At the DD-RSH-CAM level, a Mn interstitial defect (Mn_{i}) in hafnium oxide [Pca2_1, orthorhombic] (remark: this charge state isn't settled) shows a shortest Mn–O bond length, q = -1 of 1.97 Å and a shortest Mn–O bond length, q = -3 of 2.08 Å.
According to r2SCAN+rVV10//rev-vdW-DF2, N2H4* → NH2NH* + H* on Ru(10-15) with 1.2 nm⁻² of preadsorbed 1,3-cyclohexadiene (1.69 nm² cell, chd: 1,3-cyclohexadiene) (remark: the same calculation in rev-vdW-DF2 missed its lab check on clean surfaces' barriers) has an activation barrier relative to the adsorbed reactant of 0.70 eV and a reverse activation barrier from the separately adsorbed products of 1.61 eV.
At the r2SCAN on HSE06 geometries level, Zr-site Os (OsZr) in monoclinic zirconia (charge 0, spin 1, about C1 symmetry, nucleus: O with 1 Os at 2.05 Å and 3 Zr at 2.18 to 2.33 Å, 2.05 Å from the atom with the most spin) (remark: in a test radical the isotropic part was over 25% off the all-electron value) shows an isotropic ¹⁷O HFCC of -9.50 MHz and a ¹⁷O anisotropic hfi parameter (A∥ − a)/2 of 3.66 MHz.
At the GGA-PBEsol level, the band of the Si-O stretch of O bonded to Hf and Si (one mode per cell) at the reacting site after the step HfCl4 → HfCl3* + Cl* on clean low-quartz SiO2(0001) terminated by siloxane bridges (in-plane cell area of 1.4 nm²) (remark: not checked against measurements; the product may have lower forms) shows an IR intensity per cell from the dynamic dipole normal to the surface of 200 km/mol.